compound	theory	remark	desorption rate constant at 200 °C, log10(k/s⁻¹)	desorption rate constant at 300 °C, log10(k/s⁻¹)	desorption rate constant at 400 °C, log10(k/s⁻¹)
adsorbed Ni(CH2CHCH2)2 on Ni/Si-terminated NiSi(111)	detailed balance with unit sticking on optB88-vdW//rev-vdW-DF2	the same calculation in rev-vdW-DF2 missed its lab check on binding energies	-15.6	-9.7	-5.6